At the DFT (LDA) level, AlB4N5 in I-4m2, #119 (remark: doubtful) shows a hole eff. mass (directional harmonic avg.) of 0.970 m_e.
According to DFT-PBEsol, K3AlGa2O6 in C2/m, #12 (remark: doubtful) has a hole eff. mass (directional harmonic avg.) of 1.632 m_e.